First-principles data

Crystal  Space group  Case  Theory  Remark  Result  experiment
Al2O3  Pbcn  (101) face, O-terminated, with Al beneath  r2SCAN  -  surface energy σ 1.97 J/m²  Al2O3 (phase not stated): mean surface energy 0.9 J/m²
HP2-SiS2  P21/c  (100) face, terminated by a half-occupied layer of Si, with 0.5 S (out of 2 S), 1.5 S (out of 2 S), a half-occupied layer of Si and S beneath  r2SCAN  -  position of filled surface states above the valence band edge 0.20 eV; scalar surface stress ½ Tr f (positive if tensile) 0.1 N/m  -
K2LiInAs2  Cmce  interstitial As  r²SCAN+rVV10 with HSE06 band edges  -  number of unpaired electrons per defect of charge +1 0.00; number of unpaired electrons per defect of charge 0 1; number of unpaired electrons per defect of charge -1 0.00  -
Bi2CuSbO6  P21/c  point defect Bi_Cu  HSE06  further charges may be stable  (2+/0) level relative to the valence band maximum 1.63 eV; (2+/0) level's depth below the conduction band minimum 1.24 eV  -
ZnS  F-43m  Ar_i migration, zinc-blende, q = 0  HSE06  The lowest form's or the saddle's largest moves, in the smaller cell and then in HSE06, add up to over 0.8 Å, so HSE06's value is less sure  migration barrier for 3D percolation 0.07 eV  -
Na2TiF6  P321  (11-20) face, Na-terminated, with Na2F4 beneath, from the bulk band edges  r2SCAN  -  electron affinity 2.97 eV  -
InAl3P4  P-43m  point defect V_P  r²SCAN with HSE06 band edges  -  (3+/+) level relative to the valence band maximum 0.30 eV; (3+/+) level's depth below the conduction band minimum 2.11 eV; (+/0) level relative to the valence band maximum 1.63 eV; (+/0) level's depth below the conduction band minimum 0.78 eV; (0/-) level relative to the valence band maximum 1.78 eV; (0/-) level's depth below the conduction band minimum 0.63 eV  -
titanite (CaTiSiO5)  C2/c  (110) face, O-terminated, with CaSiO beneath, from the bulk band edges  HSE06  -  electron affinity 4.14 eV  -